With optB88-vdW//r2SCAN+rVV10, we obtain for H2 adsorbed on a full inhibitor layer of methanesulfonic acid (bound by MeSO3H + OH* → CH3SO3* + H2O; 3.4 per nm²) on amorphous SiO2 with 4.1 OH per nm² (1.45 nm² cell) (remark: r2SCAN+rVV10 missed its lab check on layers' densities and losses; one patch of a glass that a learned potential made; the slab has a lower form) an E_ads of the molecule (negative = bound) of -0.16 eV.

Calculations on (ethylcyclopentadienyl)(pyrrolyl)ruthenium adsorbed on a full inhibitor layer of (dimethylamino)trimethylsilane (bound by SiMe3(NMe2) → SiC5H14N* + ½ H2; 1.9 per nm²), less one molecule per cell, on bare Ru(0001) (1.57 nm² cell) with r2SCAN+rVV10 (remark: not checked against measurements) yield an E_ads of the molecule (negative = bound) of -2.25 eV.

With optB88-vdW//r2SCAN+rVV10, we obtain for MoF6 adsorbed on a full inhibitor layer of butanethiol (bound by BuSH → C4H9* + S* + ½ H2; 2.7 per nm²), less one molecule per cell, on bare W(110) surface (in-plane cell area 1.48 nm²) (remark: not checked against measurements) an E_ads of the molecule (negative = bound) of -3.04 eV.

With rev-vdW-DF2//r2SCAN+rVV10, we obtain for (cyclopentadienyl)tris(dimethylamido)hafnium adsorbed on a full inhibitor layer of CF3COOH (bound by CF3COOH + NH2* → C2O2F3* + NH3; 3.4 per nm²) on a-Si3N4 with an areal density of 4.3 per nm² for NH2 and 4.3 per nm² for NH (in-plane cell area 1.16 nm²) (remark: not checked against measurements; one patch of a glass that a learned potential made; the slab has a lower form) an E_ads of the molecule (negative = bound) of -0.58 eV.